Simulation summary

Calculations on a Cr substitutional on Hf (Cr$_{\mathrm{Hf}}$) in HfSe$_3$ [P2$_1$/m] (1 out of 8) with r2SCAN (remark: doubtful: it includes the strain energy of another functional's geometry) yield a substitution energy of 3.52 eV.
With PBEsol, we obtain for Te substituting for Cl in SrH12O6Cl2 [P321] (1 in 4) a substitution energy of 3.55 eV.